GGA-PBE gives monoclinic Rb₂CaHfSe₄ (C2/m) (+1.2% [100] uniaxial strain) a volume of 30.0 Å³/atom.
PET-MAD-S 1.6+D3(BJ) (machine-learned potential) gives monoclinic AlB₅N₅P (Cm) a volume of 11.6 Å³/atom.
MACE-MPA-0 (machine-learned potential) predicts that cubic YGa₃ (Pm3̄m) has a volume of 19.6 Å³/atom.
GGA-PBE gives a 2D form of PbO (lead(II) oxide) (strained +1% along both in-plane axes) (remark: without LO-TO splitting) a highest zone-center phonon frequency of 451 cm-1.
PET-MAD-S 1.6 (machine-learned potential) gives monoclinic AlB₅N₆ (Cm) (-3.6% equibiaxial strain in (100)) a volume of 6.2 Å³/atom.
GGA-PBEsol gives BaPbHfZrO6 (Pmmm) (+1% uniaxial strain along [010]) (remark: doubtful) a hole mass (harmonic mean over directions) of 1.682 m_e.
DFT-LDA gives hexagonal MnAs (manganese arsenide) (P6₃/mmc) (initialized in the wurtzite phase) (remark: not the ground state) a calculated band gap of 0.00 eV. In experiments on it, the band gap is 0 eV (metallic, no gap).
r²SCAN predicts that orthorhombic GeSiO₃ (Amm2) has a formation energy of -2.02 eV/atom.
WC gives TiSi3O8 (C2) a calculated band gap of 4.36 eV.
GGA-PBEsol gives monoclinic AgBiO₂ (C2/m) (+1.2% [001] uniaxial strain) a volume of 18.1 Å³/atom.
PET-OMAD-S (machine-learned potential) predicts that BaPb3S2Se2 (R-3m) has a lowest optical phonon at the zone centre (negative if imaginary) of 30.88 cm⁻¹.
HSE06@PBE predicts that Al6S7 (P21/m) has a calculated smallest direct gap of 0.646 eV.
MACE-MPA-0 (machine-learned potential) predicts that orthorhombic Ni₂MoWSi₈ (C222) (remark: doubtful: it relaxed to a cell whose proportions differ from the given one's by over 8%) has a lowest optical phonon at the zone centre (negative if imaginary) of -53.15 cm⁻¹.
r²SCAN predicts that AuSn2Bi2 (C222) has a density of 10.12 g/cm³, a mean distance to the nearest neighbour of 2.953 Å, a lattice constant a of 6.596 Å, a lattice constant b of 12.61 Å, a lattice constant c of 6.728 Å and a mean distance from the Bi site to its 4 nearest neighbours of 3.091 Å.
HSE06@PBE predicts that NaLiSi2 (C2/c) has a calculated band gap of 0.96 eV.
GGA-PBE predicts that cubic SrBaRu₂O₆ (Fm3̄m) has a density of states within about 0.2 eV of the Fermi level of 0.503 states/eV per atom and a spin polarisation near the Fermi level of 3.26 %.